Calculated properties

formula & symmetry & case & functional & remark & formation energy [eV] \\
\hline
Cd₂Hg₂Se₃Te & P1 & neutral selenium vacancy (site 3 of 3), 32-atom simulation cell, with respect to the elemental phases & DFT (LDA) & doubtful: it includes the strain energy of another functional's geometry & 1.91 \\
MgAu₆In & P6̄m2 & neutral interstitial indium, 24-atom simulation cell, with respect to the elemental phases & DFT-HSE06 & doubtful: it includes the strain energy of another functional's geometry & 2.20 \\
Pd₇SnSb₂ & I4/mmm & neutral palladium vacancy (8-fold site), 30-atom simulation cell, with respect to the elemental phases & PET-MAD-S 1.6 (machine-learned potential) & - & 0.95 \\
Hf₂Zr₂Co₂In₅ & P2/m & neutral cobalt-on-zirconium antisite defect, 33-atom simulation cell, with respect to the elemental phases & r²SCAN+rVV10 & doubtful: it includes the strain energy of another functional's geometry & 2.43 \\